crystal  space group  case  functional  H–Y bond length at the defect [angstrom]
CaF2  Fm-3m  Y on Ca's site next to interstitial H, charge 0, C4v symmetry  RPBE at r2SCAN's lattice  2.200